crystal	symmetry	case	method	remark	result
Al₂AsP	P3m1	(1,1) superlattice	LDA	doubtful	mean electron effective mass 0.32 electron masses
Li₂CuHgSb₂	P3m1	(3,3) superlattice	PBEsol	-	formation energy -0.28 eV per atom
CdCl₂	-	2D sheet, bilayer, parallel stacking, Cl above subsurface Cl	PET-OMat-S+D3(BJ) (machine-learned potential)	-	binding energy of the two layers 0.182 J/m²
Al4P2AsSb	Cm	-	GFN1-xTB (tight binding)	-	shear modulus (Hill average) 28.58 GPa; Young's modulus (Hill average) 75.51 GPa; highest zone-centre vibration of the computed cell 415.5 cm⁻¹
GaS	-	2D sheet, double layer, interlayer rotation 180°, S at the Ga top site	HSE06@PBE	-	calculated smallest direct gap 3.043 eV
HfZrV₂Re₂	Imm2	(1,1) superlattice	PET-OMAD-S (machine-learned potential)	-	bulk modulus 182 GPa
In₆As₄SbP	P3m1	(1,1) superlattice	PBEsol	-	density 5.486 g/cm³; mean distance to the nearest neighbour 2.629 Å; lattice constant a 4.331 Å; lattice constant c 21.27 Å; mean distance from Sb to its 4 nearest neighbours 2.763 Å; mean distance from P to its 4 nearest neighbours 2.598 Å
SnPbGe2P2As2	Cm	2 + 2 superlattice	PBEsol	-	formation energy 0.04 eV per atom